First-principles data

compound  space group  case  method  remark  result
rhombohedral CoNi  R-3m  -  CHGNet 0.3.0 (machine-learned potential)  -  lowest Γ-point phonon frequency excluding acoustic modes (imaginary reported as negative) 90.37 cm-1
orthorhombic In6P5Sb  C222  -  PET-MAD-S 1.6 (machine-learned potential)  -  lowest Γ-point phonon frequency excluding acoustic modes (imaginary reported as negative) 52.94 cm-1; Tr(κL)/3 at 300 K 19.56 W m⁻¹ K⁻¹; average κL at 300 K (isotopically pure) 19.68 W m⁻¹ K⁻¹
rhombohedral TiTa4  R-3m  (0001)-plane biaxial strain: -1.2%  HISS  -  lowest Γ-point phonon frequency excluding acoustic modes (imaginary reported as negative) 77.08 cm-1
hexagonal KBC  P-6m2  -  PBEsol+D3(BJ)  -  lowest Γ-point phonon frequency excluding acoustic modes (imaginary reported as negative) 174.7 cm-1
rhombohedral Ga3AlPAs3  R3m  at p = 4 GPa  MACE-MPA-0 (machine-learned potential)  -  lowest Γ-point phonon frequency excluding acoustic modes (imaginary reported as negative) 50.53 cm-1
monoclinic Mg2Cd2Hg2TeS5  C2  ε_[010] = -1.5%, uniaxial  MACE-MPA-0 (machine-learned potential)  -  lowest Γ-point phonon frequency excluding acoustic modes (imaginary reported as negative) 14.56 cm-1
orthorhombic Cs2V2Br5Cl  Amm2  -  r²SCAN  not the ground state  lowest Γ-point phonon frequency excluding acoustic modes (imaginary reported as negative) 31.24 cm-1
tetradymite (Bi2Te2S)  -  [11-20]–[0001] shear strain: +2.4%  r2SCAN+rVV10  -  lowest Γ-point phonon frequency excluding acoustic modes (imaginary reported as negative) 35.23 cm-1
tetragonal MgCu4P2  P4_2/mnm  (001)-plane biaxial strain: -2.4%  SevenNet-0 (machine-learned potential)  -  lowest Γ-point phonon frequency excluding acoustic modes (imaginary reported as negative) 68.84 cm-1
monoclinic NaAgAu2Se2  C2/m  -  PBEsol  -  lowest Γ-point phonon frequency excluding acoustic modes (imaginary reported as negative) -48.68 cm-1; ε∞ (isotropic average) 8.278; static refractive index n(0) averaged over directions 2.877
TaGe2  P6222  -  PET-OMAD-S (machine-learned potential)  -  lowest Γ-point phonon frequency excluding acoustic modes (imaginary reported as negative) 99.04 cm-1
monoclinic SrPb5Te6  C2/m  -  PBEsol  -  lowest Γ-point phonon frequency excluding acoustic modes (imaginary reported as negative) 34.57 cm-1